Simulation summary

Crystal  Symmetry  Case  Method  Remark  Result
K2LiSb  Cmcm  neutral K vacancy, 32-atom cell  HSE06 hybrid DFT  doubtful  total magnetization of the cell 0.999 μ_B
monoclinic Cd4GeSe6  Cc  substitutional phosphorus on the selenium site (site 1 of 6), 1 in 24  DFT-LDA  -  total magnetization of the cell 1 μ_B; largest single-site spin moment (m_max) 0.244 μ_B
rhombohedral BiHInRb  R3m  substitutional tellurium on the bismuth site, 1 in 8  vdW-DF2  doubtful  total magnetization of the cell 0.404 μ_B; largest single-site spin moment (m_max) 0.036 μ_B
α-cristobalite germanium dioxide  -  substitutional nickel on the germanium site, 1 in 8  DFT (PBEsol)  -  total magnetization of the cell 4 μ_B; largest single-site spin moment (m_max) 1.971 μ_B